Computed values

* RhTa₂ in I4/mcm, tetragonal: PET-OMat-S (machine-learned potential) lowest optical phonon at the zone centre (negative if imaginary) 71.66 cm⁻¹
* InMn₂CuTe₄ in I4̄2m, tetragonal: HSE06 lowest optical phonon at the zone centre (negative if imaginary) 50.15 cm⁻¹
* Ca₂SrS₃ in P3̄m1, trigonal: GAM lowest optical phonon at the zone centre (negative if imaginary) 95.34 cm⁻¹, mean electronic relative permittivity 4.461, long-wavelength refractive index (mean over directions) 2.112, birefringence (extraordinary less ordinary index) 0.002
* Mg₄Te₃O in P4̄3m, cubic: rVV10 lowest optical phonon at the zone centre (negative if imaginary) 55.61 cm⁻¹
* ordered Hg₀.₇₅Cd₀.₂₅Se in R3m, rhombohedral, using the Hg₃ZnSe₄ cell parameters: PET-OMat-S (machine-learned potential) lowest optical phonon at the zone centre (negative if imaginary) 17.93 cm⁻¹
* AuNaS₂ in P4/mbm, tetragonal: BEEF-vdW lowest optical phonon at the zone centre (negative if imaginary) -32.19 cm⁻¹
* YbNi4Cd in F-43m, -2% biaxial strain in the (111) plane: SevenNet-0 (machine-learned potential) lowest optical phonon at the zone centre (negative if imaginary) 98.23 cm⁻¹
* BiInCdMg in Pmmm, orthorhombic, uniaxial [001] strain of -0.8%: vdW-DF-C09 lowest optical phonon at the zone centre (negative if imaginary) 17.12 cm⁻¹
* Al₂In₃P₂As₃ in Imm2, orthorhombic, shear strain of +1.5% between the [100] and [001] directions: r2SCAN lowest optical phonon at the zone centre (negative if imaginary) 48.27 cm⁻¹
* TlCs₄F₅ in I4, tetragonal: r²SCAN+D4 lowest optical phonon at the zone centre (negative if imaginary) 35.31 cm⁻¹, mean electronic relative permittivity 2.529, long-wavelength refractive index (mean over directions) 1.590, birefringence (extraordinary less ordinary index) 0.002
* NbNi5 in F-43m, at 4 GPa: PBEsol lowest optical phonon at the zone centre (negative if imaginary) 99.02 cm⁻¹
* NaCl-type scandium monosulfide, uniaxial [001] strain of -2.25%: optB86b-vdW lowest optical phonon at the zone centre (negative if imaginary) 312.7 cm⁻¹
* GaMg₂Si in Amm2, orthorhombic, uniaxial [100] strain of -2.25%, laterally clamped: SevenNet-l3i5 (machine-learned potential) lowest optical phonon at the zone centre (negative if imaginary) 91.25 cm⁻¹
* Zn₄Au₄Y₂CaSr in C2/m, monoclinic, +1.2% equibiaxial strain in (001): MACE-MPA-0 (machine-learned potential) lowest optical phonon at the zone centre (negative if imaginary) 39.95 cm⁻¹
* ZnB₂GeO₆ in R3̄, rhombohedral: AM05 lowest optical phonon at the zone centre (negative if imaginary) 175.4 cm⁻¹
* ordered Hg₀.₂₅Zn₀.₇₅Te in P3m1, trigonal: r2SCAN lowest optical phonon at the zone centre (negative if imaginary) 22.74 cm⁻¹